First-principles data

Formula	Theory	Remark	Energy change of the surface reaction, each species adsorbed on its own [eV]
reaction cyclo[CH2CHCHCHCHCH]* → C6H6* + H* on Si-terminated hexagonal MoSi2(10-11)	RPBE//rev-vdW-DF2	not checked against measurements	-0.81